First-principles data

Cl-terminated Si(001)-(2×1) with rebonded SB steps, reaction PH3(g) + Cl* → PH2* + HCl(g) (exchange with a surface group; the two bonds swap partners) at a surface Si atom that is rebonded to a step, surface supercell of 4.73 nm²; ωB97M-V//r2SCAN+rVV10 (remark: not checked against measurements; a higher saddle may lie on the way; the saddle covers only a later part of the step; the saddle covers only part of the step); reverse activation barrier measured from the adsorbed final state 0.28 eV
Ge dangling-bond defect (three Si nearest neighbors) near the interface of SiO2 with (001)-oriented relaxed Si0.75Ge0.25, 0.5 Å into the Si0.75Ge0.25 from interface 2, total charge 0, reaction: Ge• + H2O → Ge-OH + H; DFT-HSE06 (remark: one path at one site in one model; the released atom ends up bonded, not free; an end point may not be fully relaxed; not checked against measurements); E_a,rev 0.69 eV
β-Si3N4(0001) with surface group densities of 6.0 nm⁻² for NH2 and 6.0 nm⁻² for NH, etch step (*N)2(*NH)Ti(NH2) + HF(g) + H2O(g) → (*N)2(*NH)TiF + H2O(g) + NH3(g) (HF replacing NH2, with H2O as the proton's relay; Ti in place of the reacting Si atom), in-plane cell area of 1.50 nm²; HSE06-D3(BJ)//r2SCAN+rVV10 (remark: r2SCAN+rVV10 missed its lab check on barriers; a higher saddle may lie on the way); E(TS) − E(adsorbed products) 0.83 eV
a regular Si-Si bond near the interface of SiO2 on Si(001) (model 2), 1.9 Å into the Si from interface 1, total charge 0, reaction: Si-Si + NH3 → Si-NH2 + H-Si; DFT-HSE06 (remark: one path at one site in one model; an end point may not be fully relaxed; more than one step, with one saddle converged; not checked against measurements); E_a,rev 2.00 eV
a Si dangling bond (backed by three C) near the interface of SiO2 on 4H-SiC(1-100), 0.2 Å into the 4H-SiC from interface 1, total charge 0, reaction: Si• + H2O → Si-OH + H; LC-ωPBE (remark: one path at one site in one model; the products have a lower arrangement; not checked against measurements); E_a,rev 1.00 eV; ΔE = E_final − E_initial 0.44 eV
otherwise clean AlN(10-10) surface, reaction Al(CH3)2* + H* → AlCH3* + CH4(g) (elimination from an adsorbed fragment; the group's CH3 leaves with the other site's H) at two bonded surface atoms (Al-H and N-Al(CH3)2), simulation cell of area 1.23 nm²; rev-vdW-DF2//r2SCAN+rVV10 (remark: not checked against measurements; a higher saddle may lie on the way; the forward barrier counts from a state in which a bond has already changed; the saddle covers only a later part of the step; the saddle covers only part of the step; the surface rearranged as it relaxed); E(TS) − E(adsorbed products) 0.79 eV
SiO2(101) (α-cristobalite, 4.9 single silanols/nm²), reaction O-SiHCl2* + OH → O-SiCl2* + H2O (hydrogen abstraction by a radical; following O-H* + SiHCl3 → O-SiHCl2* + HCl; the grafted Si is bonded to one O of the surface), simulation cell of area 1.63 nm²; RPBE//r2SCAN+rVV10 (remark: not checked against measurements; a higher saddle may lie on the way; depends by tenths of an eV on whether the radical is hydrogen-bonded; depends on whether the radical takes a hydrogen bond; the saddle covers only a later part of the step; the saddle covers only part of the step); E(TS) − E(adsorbed products) 1.09 eV
a Si dangling bond (backed by three O) near the interface of SiO2 on Si0.5Ge0.5(001) strained to Si, 3.6 Å into the amorphous SiO2 from interface 2, total charge 0, reaction: Si-H + HCl → Si-Cl + H2; HISS (remark: one path at one site in one model; the products have a lower arrangement; not checked against measurements); E_a,rev 2.24 eV; ΔE = E_final − E_initial -0.39 eV
an O vacancy near the interface of amorphous HfO2 on amorphous InGaZn4O7, 5.4 Å into the amorphous HfO2 from interface 1, total charge +2, reaction: H in the O vacancy + H on a nearby anion → the vacancy + H2; HISS (remark: one path at one site in one model; the vacancy has moved by the end; not checked against measurements); E_a,rev 0.41 eV; ΔE = E_final − E_initial 0.98 eV
undercoordinated As atom with a dangling bond and back bonds to two Ga and one In near the interface between Al2O3 and (110) In0.5Ga0.5As, 1.1 Å into the In0.5Ga0.5As from interface 2, the lower (110) face of In0.5Ga0.5As against Al2O3, total charge -1, reaction: As-H + H in a bond of the channel → bare As + H2; DFT-r2SCAN (remark: one path at one site in one model; the products have a lower arrangement; not checked against measurements); E_a,rev 1.40 eV
Ge_2Si≡Ge• near SiO2 on relaxed Si0.25Ge0.75(001), 0.5 Å into the Si0.25Ge0.75 from interface 2, total charge 0, reaction: Ge• + H2O → Ge-OH + H; LC-ωPBE (remark: one path at one site in one model; the released atom ends up bonded, not free; an end point may not be fully relaxed; more than one step, with one saddle converged; the path dips below its end; not checked against measurements); E_a,rev 0.29 eV
Ge(100)-(2×1), with one Br on each dimer atom, etch step (*Ge)GeBr3 → *GeBr + GeBr2(g) (GeBr2 leaving; once the site has reacted with 2 Br2), 1.28 nm² cell; rev-vdW-DF2//r2SCAN+rVV10 (remark: r2SCAN+rVV10 missed its lab check on barriers; a state is metallic, and so sensitive to the k-mesh; includes the strain of a crowded layer; may include the relief of strain in an etched pit; other bonds change too; the group first parts from its back bond; the path was followed in a higher electronic state); reverse barrier from an intermediate 1.10 eV
Ti(0001) clean surface, reaction Ti(NMe2)4 → Ti(NMe2)3* + NMe2* (dissociative adsorption), surface supercell of 1.19 nm²; RPBE//r2SCAN+rVV10 (remark: r2SCAN+rVV10 missed its lab check on barriers; a higher saddle may lie on the way; its electronic state is in doubt; r2SCAN+rVV10's magnetism here may be an artefact; the saddle covers only a later part of the step; the saddle covers only part of the step); E_a,rev 0.15 eV
missing oxygen atom near the interface of o-Hf0.5Zr0.5O2(100) on a-Al2O3, 5.9 Å into the orthorhombic Hf0.5Zr0.5O2 from interface 1, total charge 0, reaction: among the atoms of the O vacancy + H2, a step that breaks Zr-H and Hf-H and forms Hf-H; DFT-r2SCAN (remark: one path at one site in one model; a more direct path may be much lower; a doubtful saddle; no saddle lies above both ends; not checked against measurements); E_a,rev 0.84 eV
V_O near the a-SiO2/β-Ga2O3(-201) interface, 0.9 Å into the β-Ga2O3 from interface 2, total charge +1, reaction: H in the O vacancy → the vacancy + H on a nearby anion; DFT-HSE06 (remark: one path at one site in one model; the products have a lower arrangement; not checked against measurements); E_a,rev 0.51 eV; ΔE = E_final − E_initial 1.03 eV
chlorine-terminated m-HfO2(-111) with a Cl surface density of 9.2 nm⁻², ligand transfer Cl* + HBr → Br* + HCl, which hands Br to a top Hf atom (originally bonded to 4 O and 3 Cl), cell area 1.31 nm²; RPBE//r2SCAN+rVV10 (remark: r2SCAN+rVV10 missed its lab check on barriers; a far lower form of the product probably exists; a lower path may exist; includes the strain of a crowded layer); reverse reaction barrier with the products still adsorbed 1.48 eV